Calculated properties

O-for-N substitution near the SiO2/Si3N4 interface (interface 2, depth 2.4 Å into a-Si3N4, 3 silicon neighbors) was studied in r2SCAN (remark: one site in one model; shallow levels aren't counted), where its stable charge state q for any EF in the a-Si3N4 gap equals 1 e.
Interstitial O in HfZrO4 [Pc] (net spin 0 μB at charge 0 and 1 μB at charge -1) was studied in DD-r²SCAN (remark: a lower electronic state was found; one charge is never the lowest (negative U); such values missed their lab check), where its vertical excitation energy from the defect level to the CBM, initial charge state -1 equals 6.14 eV.
subsurface H (interstitial) at stepped Rh(211) (weakest-bound H at 9.9 atoms/nm² (7/cell), most stable site at 2.15–4.3 Å depth, others still adsorbed) was studied in r²SCAN+rVV10 on rescaled rev-vdW-DF2 geometries (remark: the same calculation in rev-vdW-DF2 missed its lab check on pure metals; the slab may have a lower magnetic state), where its energy with respect to surface-adsorbed H equals 0.75 eV.
The reaction Si-H* + Ti(NMe2)4 → Si-Ti(NMe2)3* + HNMe2 (ligand exchange on a hydrogen-ended surface) on Si(110), with one H on each top Si atom (1.25 nm² cell) was studied in r²SCAN+rVV10, where its difference in surface-normal dipole per cell, reacted surface without any gaseous product minus the step's starting surface (positive towards the vacuum) equals 0.70 e Å.
initially clean GaAs(110) after adsorption of 26.6 O atoms per nm² (lateral cell area of 1.35 nm²) was studied in r²SCAN+rVV10 (remark: a rebuilt layer, which a real surface needn't reach; this method missed its lab check on level shifts), where its ΔE_vac vs. the unmodified surface (referenced to the potential deep in the slab) equals -0.06 eV.
The band of the antisymmetric Si-N stretch of NH bonded to two Si (one mode per cell) at the reacting site before the step Ru(chd)(CO)3 → Ru(chd)(CO)2* + CO (chd = 1,3-cyclohexadiene) on β-Si3N4(0001) surface terminated with 6.0 NH2 and 6.0 NH per nm² (lateral cell size 1.5 nm²) was studied in rev-vdW-DF2 (remark: such values missed their lab check in r2SCAN+rVV10; less sure, as it couples to atoms that were held), where its harmonic frequency equals 926 1/cm.
free-standing BiOCl monolayer with Sb at the Bi site was studied in r²SCAN+rVV10 + SOC (remark: such values missed their lab check), where its (0/-2) CTL above the VBM equals 3.58 eV, its (0/-2) CTL below the CBM equals -0.73 eV, its charge-state transition energy E(0/-2) on the absolute vacuum scale equals -4.16 eV, its (+2/0) CTL above the VBM equals 0.65 eV, its (+2/0) CTL below the CBM equals 2.20 eV and its charge-state transition energy E(+2/0) on the absolute vacuum scale equals -7.09 eV.
Cl-doped amorphous In-Zn-O (one Cl_O, In:Zn = 1:3) (on the O site with neighbors In (2.08 Å), In (2.11 Å), Zn (2.15 Å) and In (2.35 Å) in the pristine host) was studied in HSE06 (relaxed in HSE06) (remark: a learned potential made the glass; not checked against measurements; one site in one model; includes a lasting rearrangement of the glass), where its Fermi level, counted upwards from the conduction band minimum, at which the ion takes two electrons and parts into a neutral O vacancy and a distant ion (charge +1) equals 0.33 eV.
Within RPBE ΔSCF on r²SCAN+rVV10 geometries, an N atom (in NH2; bonded to 2 H, and to 2 Co of the surface) of the adsorbed product of the step NH3 → NH2* + H* (NH3 dissociates at a bond to H) on bare Co(0001) surface (adsorbed at an areal density of 1.19/nm²) (remark: not checked against measurements; the product may have lower forms) is found to have an EB(N 1s) + Φ(adsorbate-free surface) − EB(N 1s of N bonded to 3 H in gas-phase NH3) of -3.01 eV.
MoSi2 thermal ALD using MoF5 as the first precursor and SiH4 as the second, on the Mo/Si-terminated tetragonal MoSi2(110) substrate (doses: 10 Pa for 2 s then 100 Pa for 10 s, with 5 s purges) was studied in a mean-field microkinetic model on r²SCAN+rVV10//rev-vdW-DF2 (worse than guessing on published processes) (remark: this model missed its lab check; growth from the precursor alone may be false; some by-products' volatility is assumed; a dose's limit may be the assumed depth at some temperatures), where its bottom of the ALD process temperature window, scan of 50–400 °C equals 150 °C and its upper temperature limit of the ALD window (scanned from 50 to 400 °C) equals 400 °C.
A Ga atom (bonded to 5 O; 3.84 Å from the defect) at an O vacancy holding two H (charge 0; as two H on metals; the missing O was bonded to 2 In, 1 Ga and 1 Zn; nearest metals Zn at 1.7 Å, Ga at 2.0 Å, In at 2.8 Å, In at 2.8 Å and In at 3.2 Å) in amorphous In-Ga-Zn-O (In:Ga:Zn = 3:2:1) was studied in HSE06 on r²SCAN geometries (remark: such values missed their lab check; a learned potential made the glass; includes a lasting rearrangement of the glass; the sign means little, as η is near 1), where its C_Q(⁷¹Ga) equals -20.3 MHz.
Within HISS, an O vacancy with added 2 H near the interface of Al2O3 on Al0.25Ga0.75N(0001) (0.8 Å into the amorphous Al2O3 from interface 1, the Ga face, (0001), of Al0.25Ga0.75N against Al2O3) (remark: one site in one model; the passivant doesn't stay bonded at the defect; not checked against measurements) is found to have a passivation energy gain relative to 2 free H atoms (positive = bound), for charge +1 both with and without the added atoms of 3.68 eV.
polar orthorhombic ZrO2 (space group Pca2_1) with 3.12% of the cations replaced by La and 1.56% of the anions replaced by H (cell and ions relaxed to zero stress, single Zr31LaO63H SQS cell) was studied in r²SCAN+rVV10, where its effective number of nearest neighbors of H equals 2.8 and its mean bond length of hydrogen atoms equals 2.107 Å.
Within r2SCAN, an O atom (of a hydroxyl; neighbours Ga at 1.86 Å (which has 5 O), In at 2.26 Å (6 O); H at 0.982 Å; 0.98 Å from the defect) at interstitial H (charge +1; as a hydroxyl; nearest metals Ga at 2.3 Å, Ga at 2.5 Å, Ga at 2.7 Å, In at 2.9 Å and In at 3.1 Å) in amorphous In-Ga oxide (In:Ga = 1:5) (remark: not checked against measurements; a learned potential made the glass; without the cell's charged background, about 0.2 eV higher per unit of positive charge; with the core hole its sign may differ) is found to have an initial-state O 1s binding energy relative to the average for oxygen in the defect-free film of 0.12 eV and an O 1s binding energy shift in the initial-state approximation, relative to the same atom without the defect of 0.84 eV.
interstitial H near the interface of SiO2 on Si0.5Ge0.5(001) strained to Si (0.6 Å into the amorphous SiO2 from interface 1, bonded to 1 Si at charge +1, bonded to 1 Si at charge -1, Fermi level at the VBM of Si0.5Ge0.5, against H2 molecules) was studied in HISS (remark: one site in one model; includes a wider rearrangement of the stack; its rebonding leaves an atom further out short of a bond; not checked against measurements), where its ΔEf, charge state 0 equals 0.30 eV and its ΔEf, charge state -1 equals 1.31 eV.
Co5 cluster adsorbed on the clean (001) surface of monoclinic WO3 (energetically best arrangement flat on the substrate) was studied in r²SCAN+rVV10 (remark: an atom lies within the surface; the flat form isn't level), where its shortest Co-Co internuclear distance in the cluster equals 2.19 Å, its min. distance to a surface oxygen atom equals 1.84 Å, its net atomic charge summed over the cluster, Bader method equals 2.49 e, its μ_spin(cluster), Hirshfeld equals 9.8 μ_B and its adhesion energy relative to the free cluster frozen in its supported geometry (positive = bound) equals 8.62 eV.
Hf-site Cu in HfSiO4 (hafnium(IV) silicate) [I41/amd] (charge -1, spin 1, about C2v symmetry, nucleus: O with 1 Si at 1.63 Å, 1 Cu at 1.99 Å and 1 Hf at 2.26 Å, 1.99 Å from the atom with the most spin, mean of 2 alike) was studied in DD-PBE0 on HSE06 geometries, where its isotropic part of the ¹⁷O hyperfine tensor equals -35.3 MHz, its A_dip(¹⁷O) (A∥ = A_iso + 2A_dip) equals -9.46 MHz, its e²qQ/h for ¹⁷O equals 4.67 MHz and its integrated spin magnetization in the atom's Voronoi volume equals 0.106 electrons.
An H atom (neighbours Zn at 1.58 Å (which has 3 O), Zn at 1.80 Å (5 O); nearest O at 2.59 and 2.81 Å) at interstitial H (charge -1; as H on metal; nearest metals Zn at 1.6 Å, Zn at 1.8 Å, Ga at 3.1 Å, Ga at 3.2 Å and Zn at 3.3 Å) in amorphous Ga-Zn oxide (Ga:Zn = 1:1) was studied in LAK on r²SCAN geometries (remark: such values missed their lab check, which had only other elements; a learned potential made the glass; usually not the lowest form at this charge), where its ²H quadrupole coupling C_Q (eQV_zz/h) equals 0.075 MHz and its EFG tensor asymmetry equals 0.25.
Within PBEsol, migration of the He interstitial in CaF2 (calcium difluoride) [Fm-3m] (path: the lowest for long-range travel, charge 0) (remark: not checked against measurements) is found to have a migration barrier Em of 1.44 eV, an activation volume for migration (positive when the barrier increases with pressure) of 6.7 Å³, a dE_m/dε for in-plane biaxial strain, (001) plane (ε > 0 in tension, min. over orientations) of -56 meV/%, a strain derivative of the migration barrier for biaxial strain in the (001) plane (tensile positive), maximum over orientations of -50 meV/%, a minimum strain derivative of the migration barrier over orientations, uniaxial stress along [110] (tensile strain positive) of -25 meV/% and a (∂Em/∂ε)_max over orientations, uniaxial stress along [110], tension positive of -2 meV/%.
Within r²SCAN+rVV10, the etch step F2(g) → F (on a further Ge and a further Si) + F (on the site's own Si), with the surface's Ge-Si parted (the first reaction of F2 near the Si-Ge dimer bond of (*Ge)2(*GeF)SiF) on (100)-(2×1) Si0.5Ge0.5 with one F on each dimer atom (near the site: one Ge atom starts bonded to F at 1.74, Si at 2.40, Si at 2.41, Si at 2.46 Å, 1.22 nm² cell) (remark: one random arrangement of the alloy; the saddle may be that of another motion) is found to have a F-F interatomic distance at the saddle point, a bond the reaction breaks of 1.40 Å and a lower bound on the imaginary frequency of the transition state of 67 1/cm.
Within B2GP-PLYP-D3(BJ)//ωB97X-D3(BJ), the gas-phase dissociative electron attachment e⁻ + V(NtBu)F3 → V(NtBu)F2⁻ + F (remark: not checked against measurements) is found to have a reaction threshold energy from thermochemistry at 0 K of 4.14 eV.
Within HSE06, aluminum substituting for gallium together with added fluorine near the amorphous HfO2/amorphous InGaZnO4 interface (at a depth of 2.9 Å in amorphous InGaZnO4 from interface 1) (remark: one site in one model) is found to have an integrated spin density in charge state 0 of 1 μ_B and a maximum on-site spin moment from Hirshfeld partitioning, on O, charge state 0 of 0.42 μ_B.
CO-substituted 1T-PtSe2 single layer, CO on the Se sublattice, free-standing was studied in HSE06 (remark: such sites, shapes and spins missed their lab check), where its net spin magnetic moment (q = +2) equals 0.0 μ_B, its net spin magnetic moment (q = +1) equals 1 μ_B, its net spin magnetic moment (q = 0) equals 0.0 μ_B and its net spin magnetic moment (q = -1) equals 1 μ_B.
Mn substituting for Si at the (101) twin boundary in C54 TiSi2 (1.24 solutes/nm², a < b < c setting) was studied in PBEsol + Landauer transport (remark: the same calculation in r2SCAN missed its lab check on pure metals' clean boundaries; what a magnetic solute adds depends strongly on the functional; may not be converged), where its excess specific resistance relative to the clean boundary equals 0.203 fΩ m², its specific resistance equals 1.17 fΩ m², its mean electron reflection probability equals 43.0 % and its Landauer conductance per unit cross-sectional area equals 0.3664 ×10¹⁵ S/m².